DFT results

r2SCAN+rVV10 predicts that C10H16N2O3Te4 in C2/c has a theoretical band gap of 1.92 eV.
MS1 gives C6H6BFO2 in P2_1/c (+2% biaxial strain in the (010) plane, other dimensions held) a theoretical band gap of 4.17 eV.
MS1 predicts that Ga4Cu3PdBa2 in P-4m2 has a theoretical band gap of 0.00 eV.
rVV10 predicts that C6H8I4Hg2N2 in P-1 (at 4 GPa) has a theoretical band gap of 1.38 eV.
HSE predicts that NbCo6Ag5 in Cmmm has a theoretical band gap of 0.00 eV.
HSE predicts that Fe3CdN4 in Pc (on the lattice of MnFe3N4) has a theoretical band gap of 0.00 eV.
GGA-PBEsol predicts that Co2MgO3 in Cmmm has a theoretical band gap of 0.00 eV.
HSE06+D3(BJ) gives C8H6S2 in P2_1/c (+3.6% shear strain between [001] and [010]) a theoretical band gap of 3.38 eV.
HISS predicts that Pt6Co2FeMn in P2_1/m (remark: not the ground state) has a theoretical band gap of 0.00 eV.
r2SCAN+SOC predicts that PdPtGeSi in P4mm has a theoretical band gap of 0.00 eV.
HSE gives Zr4AsSe5 in C2/m (+1.2% biaxial strain in the (001) plane) a theoretical band gap of 0.00 eV.
r²SCAN gives Sc4RhCo2Hg in R-3m (+1.2% biaxial strain in the (0001) plane) a theoretical band gap of 0.00 eV.
HSE gives NiBa2Ge2O7 in P-42_1m a theoretical band gap of 3.52 eV.
PBEsol0 gives Ag2CaSrAsP in P-3m1 a theoretical band gap of 1.15 eV.
MS1 gives Sn3Y in P4/mmm (on the lattice of NpSn3) a theoretical band gap of 0.00 eV.
GGA-PBEsol predicts that Ir2CoMoZr2Si3 in Amm2 has a theoretical band gap of 0.00 eV.